monoclinic silicon tetrahydride (SiH4) (space group C2/c, monoclinic), at 8 GPa by HSE06+D3 → computed minimum direct band gap 6.202 eV, median photon energy hν for optical transitions 9.411 eV
tetragonal Ac2HfN2S2 (space group I4/mmm, tetragonal) by WC → computed minimum direct band gap 0.934 eV